Relaxed structures from a DFT study of interstitial Be at the P core of the 30° Shockley partial in InP (F-43m)

They can include metastable forms and reference structures, such as a clean host or a free molecule. Learned potentials proposed many of the starting structures, and made any amorphous part.

The defect in the dipole's cell (BeIn288P288), relaxed in r2SCAN:
577
Lattice="22.3452 -20.4671 0.9988 21.172 20.4671 -0.9253 0 0 16.707" pbc="T T T"
P 13.024 9.819 -0.404
In 29.918 10.659 -0.358
In 27.559 7.22 -0.263
P 27.525 9.778 -0.265
In 15.452 10.648 -0.277
P 15.473 13.206 -0.251
P 17.905 6.388 -0.229
P 25.153 6.371 -0.202
In 20.324 7.225 -0.196
P 20.293 9.782 -0.211
In 22.707 10.627 -0.208
P 22.708 13.185 -0.167
In 17.896 14.048 -0.175
In 25.116 14.033 -0.205
P 17.965 16.603 -0.08
P 25.146 16.592 -0.114
In 20.387 17.467 -0.056
In 8.663 0.392 0.008
In 15.747 0.437 0.006
P 13.352 -0.42 0.061
In 13.489 -2.978 0.236
In 27.998 -2.984 0.229
P 30.532 -7.234 0.39
P 11.127 -3.9 0.442
P 32.975 -3.743 0.364
In 11.15 -6.446 0.454
In 32.951 -6.322 0.481
P 8.738 -7.261 0.598
In 6.36 -2.984 0.75
In 35.415 -2.928 0.846
P 6.497 -0.445 1.047
In 4.163 0.487 0.99
P 42.953 -0.443 1.11
In 40.562 0.426 1.169
P 35.617 -0.396 1.277
P 4.455 3.021 1.269
In 6.915 3.845 1.4
In 35.93 3.886 1.513
P 6.946 6.4 1.461
P 35.976 6.437 1.548
In 9.381 7.225 1.635
P 33.526 3.124 1.681
In 31.153 7.289 1.69
P 31.136 9.837 1.711
In 11.805 10.685 1.667
P 11.92 2.979 1.761
P 14.265 6.406 1.77
P 28.771 6.384 1.819
P 16.666 9.797 1.822
In 26.317 10.62 1.831
P 19.189 2.975 1.948
In 28.832 3.823 1.881
In 14.332 3.852 1.859
P 21.533 6.372 1.899
In 16.689 7.241 1.851
In 23.944 7.217 1.887
P 23.909 9.774 1.877
In 19.086 10.638 1.877
P 19.098 13.196 1.916
P 26.307 13.176 1.871
In 21.513 14.047 1.93
P 31.264 -0.458 1.971
P 26.434 2.965 1.95
In 21.603 3.816 1.962
P 21.57 16.606 2.026
In 23.98 17.482 1.993
P 16.912 -0.423 2.131
P 24.179 -0.449 2.098
In 19.322 0.423 2.102
In 26.578 0.411 2.063
P 21.93 -3.842 2.248
P 9.834 -0.443 2.171
In 12.181 0.461 2.165
P 19.536 -17.482 2.299
In 21.944 -16.622 2.259
P 22.016 -14.064 2.339
P 19.587 -7.239 2.341
In 21.999 -6.396 2.332
P 14.673 -3.822 2.342
In 17.078 -2.976 2.264
In 24.345 -3 2.262
In 33.506 0.658 2.326
In 17.205 -13.192 2.392
In 24.431 -13.212 2.355
P 24.453 -10.654 2.375
P 17.208 -10.637 2.411
In 19.615 -9.794 2.369
In 26.877 -9.82 2.422
P 26.863 -7.26 2.382
In 14.743 -6.381 2.411
P 29.234 -3.844 2.35
In 31.652 -2.953 2.388
In 12.371 -9.789 2.534
In 29.282 -6.4 2.458
In 9.889 -2.979 2.49
P 31.737 -10.67 2.57
P 12.341 -7.231 2.553
P 34.167 -7.21 2.599
In 7.537 -6.449 2.709
In 36.601 -6.393 2.826
P 7.542 -3.904 2.783
P 36.658 -3.836 2.917
In 39.104 -3.007 3.015
P 2.999 -0.423 3.083
P 39.365 -0.459 3.237
In 0.602 0.435 3.155
In 7.688 0.437 3.215
In 36.975 0.373 3.346
P 8.099 2.964 3.514
P 37.103 2.957 3.565
In 34.778 7.276 3.647
P 10.588 6.319 3.747
In 10.575 3.732 3.783
In 32.386 3.984 3.796
P 32.352 6.512 3.78
In 13.007 7.22 3.839
P 13.011 9.793 3.774
In 29.933 10.644 3.817
In 27.563 7.229 3.909
P 27.53 9.785 3.909
In 15.437 10.64 3.9
P 15.457 13.203 3.926
P 15.548 2.975 3.974
P 30.042 2.963 3.955
In 17.97 3.822 4.026
In 25.224 3.815 4.03
P 17.9 6.378 3.95
P 25.158 6.372 3.972
In 20.319 7.22 3.983
P 20.291 9.777 3.966
In 22.704 10.625 3.969
P 22.708 13.183 4.009
In 17.882 14.043 4.006
In 25.115 14.035 3.972
In 30.125 0.384 4.098
P 22.821 2.963 4.056
P 17.942 16.601 4.11
P 25.154 16.596 4.063
In 20.361 17.467 4.121
P 27.736 -0.458 4.187
P 20.572 -0.44 4.176
In 15.689 0.426 4.218
In 22.971 0.41 4.172
P 23.143 -17.474 4.345
P 18.309 -3.839 4.342
In 20.714 -2.992 4.325
P 13.267 -0.428 4.33
In 18.321 -16.629 4.395
In 25.564 -16.61 4.358
P 25.64 -14.053 4.45
In 20.804 -13.211 4.431
P 23.214 -7.249 4.428
In 18.377 -6.393 4.427
P 25.568 -3.856 4.369
In 13.471 -2.98 4.436
In 27.986 -2.999 4.413
P 18.396 -14.066 4.467
In 28.062 -13.202 4.532
P 20.82 -10.652 4.456
P 28.098 -10.642 4.532
In 16.003 -9.793 4.504
In 23.235 -9.805 4.46
P 15.972 -7.24 4.479
In 25.634 -6.412 4.46
P 32.989 -3.727 4.538
P 13.601 -10.645 4.586
In 30.525 -9.788 4.637
P 30.535 -7.218 4.569
In 11.118 -6.357 4.638
P 11.056 -3.773 4.635
In 32.955 -6.308 4.658
P 8.743 -7.274 4.779
In 6.397 -3.055 4.913
In 35.454 -2.968 5.016
In 33.591 0.653 5.124
P 6.549 -0.501 5.214
In 4.174 0.442 5.205
P 42.882 -0.44 5.283
In 40.491 0.429 5.366
P 35.836 -0.47 5.479
P 4.426 2.992 5.452
In 6.856 3.863 5.56
P 6.927 6.412 5.636
In 35.956 3.894 5.668
P 35.984 6.442 5.721
In 9.369 7.219 5.802
In 11.799 10.68 5.84
P 11.848 2.888 5.933
P 33.569 3.103 5.855
P 14.237 6.361 5.946
In 31.149 7.281 5.889
P 31.14 9.821 5.892
In 14.282 3.796 6.03
In 28.82 3.822 6.022
P 28.764 6.381 5.99
In 16.665 7.216 6.024
P 16.651 9.776 5.995
In 26.315 10.609 6.007
P 26.298 13.163 6.049
P 19.205 2.973 6.122
P 26.424 2.962 6.122
In 21.616 3.817 6.138
P 21.536 6.371 6.074
In 23.947 7.213 6.06
P 23.907 9.769 6.053
In 19.073 10.622 6.051
P 19.089 13.18 6.088
In 21.502 14.036 6.103
P 31.469 -0.383 6.176
P 21.553 16.594 6.194
In 23.958 17.468 6.165
P 24.153 -0.456 6.282
P 16.993 -0.44 6.257
In 19.382 0.422 6.253
In 26.542 0.408 6.26
In 21.927 -16.615 6.436
P 21.926 -3.845 6.427
In 17.107 -2.993 6.426
In 24.341 -3.006 6.442
P 19.516 -17.479 6.476
P 22.007 -14.058 6.518
In 24.422 -13.203 6.536
In 19.617 -9.796 6.547
P 19.585 -7.24 6.519
In 21.998 -6.4 6.511
P 14.717 -3.864 6.487
P 29.259 -3.817 6.526
In 12.113 0.389 6.502
In 17.213 -13.19 6.565
P 17.208 -10.635 6.589
P 24.451 -10.645 6.555
In 26.874 -9.801 6.614
P 26.869 -7.241 6.566
In 14.764 -6.418 6.574
In 29.292 -6.378 6.637
In 31.681 -2.906 6.566
P 31.732 -10.677 6.744
In 12.383 -9.836 6.677
P 12.369 -7.289 6.656
P 34.161 -7.215 6.775
In 7.533 -6.483 6.887
In 9.931 -3.12 6.857
In 36.595 -6.4 7.014
P 7.538 -3.941 6.979
P 36.641 -3.843 7.123
In 39.077 -2.991 7.201
P 2.926 -0.437 7.245
In 0.551 0.439 7.301
In 7.684 0.464 7.266
P 39.302 -0.439 7.454
In 36.912 0.457 7.599
P 8.093 2.97 7.645
P 9.936 -0.649 7.688
P 37.101 3.012 7.757
In 34.77 7.263 7.825
In 32.369 3.894 7.948
P 10.582 6.325 7.915
P 13.008 9.79 7.947
In 10.572 3.747 7.95
P 32.359 6.447 7.953
In 13.004 7.219 8.011
In 29.921 10.608 7.994
P 15.567 2.974 8.135
P 30.002 2.994 8.122
P 17.902 6.385 8.122
P 25.151 6.364 8.15
In 27.557 7.205 8.088
P 20.287 9.777 8.142
P 27.52 9.76 8.085
In 15.436 10.63 8.076
In 22.701 10.62 8.144
P 15.461 13.19 8.102
In 25.103 14.021 8.147
In 30.175 0.447 8.205
P 22.825 2.96 8.236
In 17.981 3.833 8.191
In 25.229 3.81 8.211
In 20.321 7.222 8.156
P 22.696 13.176 8.185
In 17.883 14.038 8.178
P 25.122 16.578 8.235
P 27.781 -0.441 8.337
P 17.945 16.595 8.274
In 20.363 17.463 8.295
P 13.533 -0.494 8.425
P 20.564 -0.44 8.368
In 15.869 0.439 8.351
In 22.962 0.407 8.362
P 23.125 -17.474 8.521
In 25.546 -16.612 8.533
P 18.307 -3.842 8.527
P 25.576 -3.849 8.548
In 20.713 -2.992 8.506
In 18.332 -16.616 8.582
P 18.396 -14.055 8.649
P 25.632 -14.057 8.626
In 20.805 -13.206 8.615
P 20.821 -10.647 8.637
In 23.237 -9.802 8.643
P 23.216 -7.245 8.608
In 18.373 -6.398 8.607
In 25.638 -6.407 8.645
In 13.558 -3.049 8.599
In 27.995 -2.985 8.584
In 28.058 -13.217 8.723
P 28.095 -10.655 8.717
In 15.994 -9.805 8.686
P 15.967 -7.249 8.665
P 30.53 -7.227 8.747
P 32.974 -3.74 8.718
P 13.588 -10.651 8.769
In 30.521 -9.798 8.813
In 11.188 -6.59 8.796
In 32.949 -6.319 8.835
P 11.238 -4.074 8.78
P 8.755 -7.323 8.943
In 6.345 -3.039 9.058
In 35.414 -2.925 9.2
P 6.348 -0.476 9.167
In 4.032 0.467 9.375
P 42.913 -0.446 9.466
In 40.532 0.429 9.527
P 35.62 -0.394 9.631
P 4.411 2.995 9.628
In 6.868 3.812 9.739
P 6.934 6.368 9.819
P 9.996 -0.672 9.931
In 35.929 3.886 9.871
P 35.972 6.438 9.908
P 33.525 3.123 10.039
In 9.369 7.207 9.98
In 31.152 7.273 10.048
In 11.797 10.675 10.017
P 11.908 2.925 10.067
P 14.253 6.383 10.115
P 31.137 9.817 10.074
In 14.323 3.827 10.193
In 28.831 3.816 10.236
P 21.535 6.372 10.249
P 28.767 6.376 10.173
In 16.678 7.229 10.201
In 23.946 7.214 10.238
P 16.656 9.785 10.174
P 23.907 9.769 10.228
In 19.076 10.628 10.229
In 26.316 10.608 10.179
P 26.308 13.162 10.214
P 31.263 -0.457 10.327
P 19.202 2.974 10.296
P 26.432 2.962 10.306
In 21.613 3.818 10.313
P 19.085 13.186 10.268
In 21.499 14.035 10.281
In 23.95 17.456 10.341
In 12.263 0.41 10.416
In 26.577 0.408 10.42
P 21.544 16.593 10.375
P 16.999 -0.437 10.475
P 24.177 -0.449 10.459
In 19.386 0.426 10.456
In 21.932 -16.616 10.623
P 21.929 -3.841 10.607
In 17.119 -2.991 10.618
In 24.344 -3 10.618
P 19.525 -17.48 10.658
P 22.009 -14.059 10.7
In 17.203 -13.193 10.749
In 24.426 -13.213 10.721
P 24.449 -10.656 10.737
In 19.612 -9.795 10.726
P 26.86 -7.266 10.749
P 19.584 -7.239 10.7
In 21.996 -6.396 10.689
P 14.731 -3.866 10.706
P 29.231 -3.844 10.706
In 31.65 -2.954 10.743
In 33.507 0.657 10.683
P 17.203 -10.638 10.771
In 26.876 -9.828 10.805
In 14.769 -6.421 10.765
In 29.278 -6.401 10.816
In 9.982 -3.146 10.769
P 31.73 -10.686 10.92
In 12.389 -9.859 10.888
P 12.385 -7.318 10.9
P 34.162 -7.219 10.951
In 7.549 -6.492 11.034
In 7.82 0.38 11.018
P 7.581 -3.949 11.065
In 36.596 -6.399 11.179
P 36.652 -3.84 11.271
In 39.097 -3.009 11.372
P 2.919 -0.448 11.462
In 0.543 0.435 11.513
P 39.36 -0.461 11.603
In 36.972 0.374 11.708
P 8.167 2.841 11.788
P 37.099 2.958 11.925
In 34.778 7.273 12.015
In 10.617 3.726 12.101
P 10.593 6.309 12.084
P 32.351 6.511 12.143
P 13.01 9.79 12.123
In 32.384 3.983 12.155
In 13.011 7.219 12.184
In 29.927 10.645 12.173
P 15.558 2.98 12.312
P 30.041 2.963 12.312
P 17.904 6.38 12.298
P 25.157 6.372 12.326
In 20.322 7.219 12.333
In 27.562 7.226 12.263
P 20.289 9.775 12.317
P 27.527 9.781 12.262
In 15.436 10.639 12.253
In 22.702 10.616 12.32
P 15.455 13.202 12.279
In 25.107 14.005 12.316
P 22.821 2.965 12.412
In 17.979 3.826 12.369
In 25.223 3.815 12.386
P 22.699 13.172 12.358
In 17.881 14.041 12.361
P 25.137 16.561 12.395
P 27.734 -0.457 12.546
In 15.758 0.433 12.519
In 22.974 0.413 12.538
In 30.123 0.383 12.455
P 17.94 16.598 12.465
In 20.36 17.463 12.48
P 13.362 -0.455 12.559
P 20.576 -0.437 12.557
P 23.138 -17.478 12.706
In 25.563 -16.617 12.722
P 25.565 -3.854 12.728
P 18.315 -3.838 12.717
In 20.719 -2.989 12.689
In 18.316 -16.627 12.755
P 18.391 -14.064 12.826
P 25.642 -14.065 12.814
In 20.798 -13.209 12.792
P 20.815 -10.65 12.815
In 23.229 -9.804 12.818
P 23.21 -7.247 12.786
In 18.377 -6.393 12.791
In 25.631 -6.41 12.82
In 13.501 -3.013 12.771
In 27.984 -2.999 12.769
In 28.088 -13.276 12.928
P 28.107 -10.699 12.902
In 16.001 -9.796 12.87
P 15.973 -7.243 12.856
P 30.533 -7.233 12.922
P 11.115 -3.884 12.921
P 32.986 -3.734 12.892
P 13.601 -10.649 12.971
In 30.521 -9.806 12.992
In 11.146 -6.445 12.957
In 32.951 -6.317 13.011
P 6.472 -0.576 13.042
P 8.739 -7.27 13.133
In 6.379 -3.132 13.159
In 35.451 -2.972 13.372
In 4.153 0.465 13.521
In 33.59 0.651 13.481
P 42.882 -0.445 13.664
In 40.491 0.427 13.734
P 35.834 -0.474 13.838
P 4.47 2.978 13.806
Be 8.197 -0.288 13.921
In 6.97 3.632 13.948
In 35.954 3.895 14.029
P 6.976 6.245 14.007
P 35.982 6.444 14.089
P 33.568 3.102 14.212
In 9.375 7.191 14.152
In 31.146 7.297 14.247
In 11.797 10.672 14.192
P 11.9 2.988 14.274
P 14.262 6.401 14.294
P 28.764 6.388 14.347
P 16.663 9.794 14.347
P 31.134 9.841 14.255
In 14.332 3.848 14.376
In 28.82 3.828 14.378
P 21.536 6.373 14.428
In 16.688 7.238 14.375
In 23.947 7.216 14.415
P 23.909 9.772 14.406
In 19.085 10.632 14.405
In 26.318 10.614 14.361
P 19.099 13.189 14.442
P 26.301 13.169 14.399
P 31.468 -0.386 14.53
P 19.197 2.976 14.476
P 26.424 2.966 14.479
In 21.61 3.817 14.493
In 21.513 14.04 14.456
P 21.573 16.599 14.545
In 23.987 17.455 14.514
P 24.151 -0.451 14.648
P 16.948 -0.425 14.633
In 19.351 0.425 14.622
In 26.54 0.411 14.619
In 12.245 0.493 14.63
P 19.518 -17.482 14.832
In 21.928 -16.619 14.797
P 21.925 -3.841 14.791
In 17.095 -2.978 14.788
In 24.339 -3.001 14.8
P 9.944 -0.619 14.752
P 22.006 -14.061 14.874
In 17.21 -13.187 14.926
In 24.42 -13.205 14.892
P 24.452 -10.648 14.907
In 19.613 -9.792 14.907
P 26.871 -7.252 14.916
P 19.583 -7.236 14.884
In 14.751 -6.397 14.939
In 21.995 -6.396 14.869
P 14.697 -3.839 14.867
P 29.259 -3.822 14.879
In 31.68 -2.91 14.919
P 17.205 -10.633 14.955
In 26.879 -9.814 14.963
P 12.351 -7.252 15.05
In 29.292 -6.384 14.989
P 31.732 -10.7 15.093
In 12.376 -9.805 15.056
P 34.16 -7.221 15.127
In 9.914 -3.156 15.063
In 7.522 -6.436 15.237
P 7.498 -3.88 15.306
In 36.594 -6.402 15.368
P 36.643 -3.845 15.477
In 39.081 -2.994 15.559
P 3.009 -0.45 15.597
In 0.612 0.43 15.655
P 39.305 -0.443 15.818
In 36.915 0.453 15.957
P 8.26 2.893 16.138
P 37.104 3.008 16.111
In 34.765 7.283 16.187
In 10.656 3.828 16.34
In 32.369 3.901 16.301
P 10.622 6.384 16.274
P 32.359 6.455 16.306
In 13.04 7.256 16.368
P 15.555 2.987 16.496
P 30.003 2.997 16.476
In 17.974 3.833 16.548
In 30.178 0.45 16.558
P 22.82 2.964 16.592
In 25.226 3.815 16.566
P 20.538 -0.435 16.733
P 27.785 -0.44 16.69
In 22.943 0.41 16.722
P 23.153 -17.48 16.868
In 18.334 -16.619 16.937
In 25.574 -16.613 16.889
P 18.29 -3.83 16.89
P 25.58 -3.847 16.899
In 20.7 -2.987 16.864
P 18.399 -14.058 17.003
P 25.646 -14.059 16.97
In 28.088 -13.254 17.046
In 20.805 -13.207 16.968
P 20.824 -10.648 16.989
In 15.989 -9.788 17.045
In 23.237 -9.801 16.992
P 15.955 -7.231 17.029
P 23.219 -7.245 16.959
In 18.363 -6.387 16.966
In 25.639 -6.404 16.99
P 28.106 -10.683 17.053
P 13.581 -10.626 17.14
In 30.525 -9.807 17.162
